Simulation summary

α-AlF3(01-12), 5c site, reaction Al* + 3 F* + Zn(C2H5)2(g) → Al vacancy + AlF2(C2H5)(g) + ZnF(C2H5)(g) at a top Al atom (originally bonded to 5 F), 1.92 nm² slab cell / HSE06-D3(BJ)//r2SCAN+rVV10 (remark: r2SCAN+rVV10 missed its lab check on which materials etch) / overall reaction energy per atom removed 5.75 eV
bulk ZrF4 in C2/c, etch reaction ZrF4(s) + 3 HBr(g) → ZrFBr3(g) + 3 HF(g) / ωB97M-V//r2SCAN+rVV10 (remark: only r2SCAN+rVV10 has a lab check's verdict) / overall reaction energy per atom removed 3.26 eV
bulk LaF3 in P-3c1, etch reaction LaF3(s) + 2 CH4(g) → LaF(CH3)2(g) + 2 HF(g) / RPBE//r2SCAN+rVV10 (remark: only r2SCAN+rVV10 has a lab check's verdict) / overall reaction energy per atom removed 7.98 eV
fluorinated beta-Ga2O3(010), 11.6 F/nm², reaction Ga* + 3 F* + THF(g) → Ga vacancy + GaF3(THF)(g) at a top Ga atom (originally bonded to 3 F and 2 O), 1.37 nm² slab cell / HSE06-D3(BJ)//r2SCAN+rVV10 (remark: not checked against measurements; the surface is metastable, as it has a lower form) / overall reaction energy per atom removed 2.99 eV
fluorinated α-Al2O3(0001), with 15.3 F per nm², reaction Al* + 3 F* + PEt3(g) → Al vacancy + AlF3(PEt3)(g) at a top Al atom (originally bonded to 3 O and 3 F), 1.37 nm² cell / rev-vdW-DF2//r2SCAN+rVV10 (remark: not checked against measurements) / overall reaction energy per atom removed 2.40 eV
glassy HfF4, reaction Hf* + 4 F* + HCOOH(g) → Hf vacancy + HfF3(HCOO)(g) + HF(g) at a top Hf atom (originally bonded to 6 F), 1.39 nm² slab cell / ωB97M-V//r2SCAN+rVV10 (remark: r2SCAN+rVV10 missed its lab check on which materials etch; one site of one small amorphous model) / overall reaction energy per atom removed 3.21 eV
fluorinated (-111) surface of monoclinic ZrO2 with 18.0 F atoms per nm², reaction Zr* + 4 F* + 2 Hhfac(g) → Zr vacancy + ZrF2(hfac)2(g) + 2 HF(g) at a top Zr atom (originally bonded to already come out onto the surface, 6.4 Å from its site, and has 6 F), on a reconstructed surface, cell area 1.33 nm² / HSE06-D3(BJ)//r2SCAN+rVV10 (remark: r2SCAN+rVV10 missed its lab check on which materials etch; the surface has many rebuilt forms, and lower ones may exist; the surface is metastable, as it has a lower form) / overall reaction energy per atom removed 2.11 eV
crystalline ScF3 in Pm-3m, etch reaction ScF3(s) + 3 H(Me2amd)(g) → Sc(Me2amd)3(g) + 3 HF(g) (Me2amd = N,N'-dimethylacetamidinate) / r2SCAN+rVV10 / overall reaction energy per atom removed 4.84 eV
crystalline ZnO in P63mc, etch reaction ZnO(s) + 2 HCl(g) + NH3(g) → ZnCl2(NH3)(g) + H2O(g) / HSE06-D3(BJ)//r2SCAN+rVV10 (remark: only r2SCAN+rVV10 has a lab check's verdict) / overall reaction energy per atom removed -0.95 eV
crystalline ZrF4 in C2/c, etch reaction ZrF4(s) + TMEDA(g) → ZrF4(TMEDA)(g) (TMEDA = tetramethylethylenediamine) / ωB97M-V//r2SCAN+rVV10 (remark: only r2SCAN+rVV10 has a lab check's verdict) / overall reaction energy per atom removed 0.55 eV
crystalline CuI in F-43m, etch reaction CuI(s) + pyridine(g) → CuI(py)(g) (py = pyridine) / ωB97M-V//r2SCAN+rVV10 (remark: only r2SCAN+rVV10 has a lab check's verdict) / overall reaction energy per atom removed 0.67 eV
crystalline In2O3 in Ia-3, etch reaction 1/2 In2O3(s) + 3 Hdmae(g) → In(dmae)3(g) + 1.5 H2O(g) (dmae = 2-dimethylaminoethoxide) / RPBE//r2SCAN+rVV10 (remark: only r2SCAN+rVV10 has a lab check's verdict) / overall reaction energy per atom removed 1.07 eV
bulk MgCl2 in R-3m, etch reaction MgCl2(s) + CH4(g) → MgCl(CH3)(g) + HCl(g) / RPBE//r2SCAN+rVV10 (remark: only r2SCAN+rVV10 has a lab check's verdict) / overall reaction energy per atom removed 3.62 eV
amorphous HfO2 with 6.7 F per nm², reaction Hf* + 4 F* + HCl(g) → Hf vacancy + HfF3Cl(g) + HF(g) at a top Hf atom (originally bonded to 5 F and 1 O), 1.19 nm² cell / rev-vdW-DF2//r2SCAN+rVV10 (remark: r2SCAN+rVV10 missed its lab check on which materials etch; one patch of a glass that a learned potential made; the surface is metastable, as it has a lower form) / overall reaction energy per atom removed 3.61 eV
crystalline LiF in Fm-3m, etch reaction LiF(s) + CH4(g) → Li(CH3)(g) + HF(g) / ωB97M-V//r2SCAN+rVV10 (remark: only r2SCAN+rVV10 has a lab check's verdict) / overall reaction energy per atom removed 5.51 eV
crystalline ZnF2 in P42/mnm, etch reaction ZnF2(s) + 2 CH3OH(g) → Zn(OCH3)2(g) + 2 HF(g) / rev-vdW-DF2//r2SCAN+rVV10 (remark: only r2SCAN+rVV10 has a lab check's verdict) / overall reaction energy per atom removed 2.88 eV